| crystal | case | theory | remark | bond dissociation energy at 0 K [eV] |
|---|---|---|---|---|
| the gas-phase dissociation S(OH)2 → S(OH) + OH | - | CCSD(T)//ωB97X-D3(BJ) | not checked against measurements | 3.12 |
| NiPr → CH3CHN + CH3 (gas phase) | parent molecule: isopropylnitrene | B2GP-PLYP-D3(BJ)//ωB97X-D3(BJ) | not checked against measurements | 0.81 |
| gas-phase dissociation ZrCl3(NEtMe) → ZrCl2(NEtMe) + Cl | - | ωB97M-V//ωB97X-D3(BJ) | not checked against measurements | 5.03 |
| AsH2(NCO) → AsH2 + NCO (gas phase) | - | CCSD(T)//ωB97X-D3(BJ) | not checked against measurements | 3.17 |
| CHBr → CH + Br (gas phase) | - | PBE0-D3(BJ)//ωB97X-D3(BJ) | not checked against measurements; a ground state's spin is unsure | 3.45 |
| the gas-phase dissociation Co(CO)4 → Co(CO)3 + CO | - | ωB97M-V//ωB97X-D3(BJ) | not checked against measurements | 1.07 |
| the gas-phase dissociation InHBr → InH + Br | - | CCSD(T)//ωB97X-D3(BJ) | not checked against measurements | 2.11 |
| the gas-phase dissociation BH3(NHMe2) → BH3 + HNMe2 | - | ωB97M-V//ωB97X-D3(BJ) | not checked against measurements | 1.49 |
| gas-phase dissociation WCp(CO)(NO) → W(CO)(NO) + Cp | - | B2GP-PLYP-D3(BJ)//ωB97X-D3(BJ) | not checked against measurements; the double hybrid and the other functionals disagree; a ground state's spin is unsure; spin-contaminated | 5.96 |
| gas-phase dissociation MeCHO → HCO + CH3 | parent molecule: acetaldehyde | PBE0-D3(BJ)//ωB97X-D3(BJ) | not checked against measurements | 3.56 |
| InClI → InCl + I (gas phase) | - | ωB97M-V//ωB97X-D3(BJ) | not checked against measurements | 0.77 |
| FeBr2 → FeBr + Br (gas phase) | - | r2SCAN-D4//ωB97X-D3(BJ) | not checked against measurements; a ground state's spin is unsure | 4.15 |
| gas-phase dissociation Hf(NH2)2(NMe2)2 → Hf(NH2)2(NMe2) + NMe2 | - | ωB97M-V//ωB97X-D3(BJ) | not checked against measurements | 4.08 |
| the gas-phase dissociation YH(OMe)2 → Y(OMe)2 + H | - | PBE0-D3(BJ)//ωB97X-D3(BJ) | not checked against measurements | 2.75 |
| the gas-phase dissociation PbF4 → PbF3 + F | - | B2GP-PLYP-D3(BJ)//ωB97X-D3(BJ) | not checked against measurements | 2.96 |
| gas-phase dissociation YCl3(NCMe) → YCl2(NCMe) + Cl | NCMe: acetonitrile | PBE0-D3(BJ)//ωB97X-D3(BJ) | not checked against measurements | 5.01 |